vdW-DF3-opt2 predicts that GeInSe3 in R-3, rhombohedral has an E_f of -0.4 eV atom⁻¹.

r2SCAN predicts that the (110) surface of Tm3Pd4Ge4 in Immm has an electron work function of 3.6 eV.

r2SCAN gives Er2Mn2O7 pyrochlore an E_f of -3.0 eV atom⁻¹.

r2SCAN+rVV10 gives S5SbSc6 in C2/m, monoclinic a density of 4.07 g/cm³, a formation energy ΔEcp relative to the most competing phases of 64 meV per atom, an atomization energy per atom of 5.55 eV atom⁻¹ and a DOS(EF) of 0.47 per eV per atom.

r2SCAN predicts that AlCeNi4 in Cmmm, orthorhombic has an E_f of -0.5 eV atom⁻¹.

the study of a defect (r2SCAN+rVV10, along one configuration coordinate) gives the point defect P_Se in Se2Si in P2_1/c, monoclinic a defect emission linewidth (FWHM) at room temperature of 0.35 eV and a defect Huang-Rhys factor S of 7.9.

r2SCAN gives the (10-13) surface of In2HfF6 in P-3m1 an E_surf of 0.1 J/m2.

r2SCAN predicts that Mn12Ge5 in R32 (remark: the magnetic order is undecided) has a largest atomic magnetic moment of 3.76 μB, a spontaneous magnetization of 0.34 T, an unsigned degree of spin polarisation at EF of 11 % and a min(E_non-FM) − EFM of -81 meV per magnetic atom.

r2SCAN predicts that the (20-1) surface of Al4ZrO8 in C2/m has an IP of 8.2 eV.

r2SCANh gives Ca3SnTe4 in P4/mmm, tetragonal an E_f of -1.5 eV atom⁻¹.

r2SCAN gives AlNiV in Cmcm, orthorhombic a largest atomic magnetic moment of 0.99 μB, a spontaneous magnetization of 0.00 T, an unsigned degree of spin polarisation at EF of 0.00 % and a min(E_non-FM) − EFM of -26 meV per magnetic atom.

r2SCAN gives CO7SiY2 in P-1, triclinic a self-trapped hole level depth of 1.97 eV and a self-trapping energy of the hole polaron of 0.83 eV.